Calculated properties

HfF4(100) facet, ligand transfer F* + SiCl4 → Cl* + SiFCl3, which hands Cl to a top Hf atom (originally bonded to 6 F), 1.52 nm² cell by rev-vdW-DF2//r2SCAN+rVV10 (remark: not checked against measurements) -> adsorption energy of the reactant in the initial state, negative when bound -0.38 eV, ΔE (separated reactants → separated products) -0.23 eV, reaction energy to the adsorbed products, referenced to the separated reactants, excluding desorption -0.37 eV, E_des of the gaseous product 0.14 eV
isolated system of one neutral chromium atom and one neutral germanium atom, lowest electronic state found by scalar-relativistic r2SCAN -> HOMO level at 0.25 Å separation -6.04 eV, HOMO level at 0.3 Å separation -5.36 eV, HOMO level at 0.35 Å separation -5.23 eV, HOMO level at 0.4 Å separation -5.16 eV, HOMO level at 0.45 Å separation -5.34 eV, HOMO level at 0.5 Å separation -5.01 eV
anatase-phase TiO2, stress-free, space group I41/amd, the ideal anatase cell's axes a ≤ b by DFT (PBEsol) -> lattice constant a 3.770 Å, lattice parameter b 3.770 Å, c 9.553 Å, cell volume divided by the number of formula units 33.94 Å3
amorphous In-Ga-Zn oxide (In:Ga:Zn = 2:1:2), O atom (bonded to 3 In and 1 Zn at 1.96 to 2.25 Å), defect-free, quenched sample 4 by LAK on r2SCAN geometries (remark: such values missed their lab check; a learned potential made the glass) -> ¹⁷O quadrupole coupling C_Q (eQV_zz/h) -1.66 MHz
gas-phase bond fission of CH2CN yielding CH2C + N, parent molecule: cyanomethyl radical by r2SCAN-D4//ωB97X-D3(BJ) (remark: not checked against measurements) -> 0 K bond dissociation energy 6.69 eV
aqueous [As(HPO4)(OH)2]⁻ ion, trigonal pyramidal, singlet, ligand bound by 1 phosphoryl O, protonated at phosphoryl O; ligand, in any protonation state: phosphate by ωB97M-V/SMD//B3LYP-D4 with no outer waters -> Wiberg bond order from As to the ligand's phosphoryl O 0.71, smallest As–O(hydroxide) Wiberg bond index (WBI) 0.76, greatest Wiberg bond index from As to a hydroxido ligand 0.86
pseudomorphic Zn on Cu(111) by DFT (PBEsol) (remark: the same calculation in r2SCAN+rVV10 missed its lab check on wetting) -> film growth energy per atom for ML 1 with unstrained bulk metal as the reference (negative sign = wetting) -0.36 eV, energy cost per atom of growing monolayer 2 from strain-free bulk metal -0.08 eV, energy cost per atom of growing monolayer 3 from strain-free bulk metal 0.04 eV, Δγ = (EML/sub − E_sub − N E_bulk)/A -1.05 J/m², mean adatom binding energy in the first ML, gas-phase atom reference (positive = bound) 1.94 eV, energy per atom for the first ML to go subsurface, under the outermost substrate layer 0.30 eV
amorphous InGaZnO4 generated with a cooling rate of 270 K/ps, O atom (bonded to 2 Ga and 1 Zn; 2.99 Å from the defect) at an O vacancy holding two H (charge 0; as two H on metals; the missing O was bonded to 2 In and 1 Ga; nearest metals Ga at 1.8 Å, In at 2.3 Å, Zn at 2.8 Å, In at 2.9 Å and Zn at 3.5 Å) by r2SCAN meta-GGA (remark: such values missed their lab check; a learned potential made the glass; includes a lasting rearrangement of the glass) -> ¹⁷O quadrupole coupling C_Q (eQV_zz/h) 5.47 MHz, ηQ 0.57
MgPt5As (P4/mmm, tetragonal), r2SCAN structure by HSE06 hybrid DFT -> Fermi velocity averaged over the Fermi surface 7.59 ×10⁵ m/s
amorphous Si3N4, surface groups: 4.3 NH2/nm² + 4.3 NH/nm², HfCl4 adsorbed on a full inhibitor layer of trichloro(propyl)silane (bound by Si(nPr)Cl3 + H* → SiC3H7Cl2* + HCl; 2.6 per nm²), less one molecule per cell,, 1.16 nm² cell, gas at 10 Pa by transition-state theory on rev-vdW-DF2//r2SCAN+rVV10 (remark: not checked against measurements; one patch of a glass that a learned potential made; the slab has a lower form; with estimated vibrations) -> log10 of the equilibrium fractional coverage by the intact molecule at 250 °C, ignoring reactions -10.5
gas-phase insertion Pt(CH3)2(cod) + SiCl2 → Pt(SiCl2CH3)(CH3)(cod), cod: 1,5-cyclooctadiene by ωB97X-D3(BJ) -> Pt–C bond distance (reacting bond, first reactant) 2.06 Å, Mayer bond order of the reacting Pt-C bond in the first reactant 0.93, first reactant's Hirshfeld charge on platinum 0.36 e
amorphous HfOF2, reaction Hf* + F* + Al(CH3)3(g) → Hf(CH3)* + AlF(CH3)2(g) at a top Hf atom (originally bonded to 6 F), 1.39 nm² cell by rev-vdW-DF2//r2SCAN+rVV10 (remark: not checked against measurements; one site of one small amorphous model) -> ligand uptake energy (negative = exothermic) 0.24 eV